Simulation summary

| formula | space group | system | functional | crystal density [g cm⁻³] | energy of cohesion [eV/atom] | electronic DOS g(E_F) [per eV per atom] |
|---|---|---|---|---|---|---|
| Ti6BiSb | P-4m2 | no spin | GGA-PBE | 7.03 | 4.86 | 1.91 |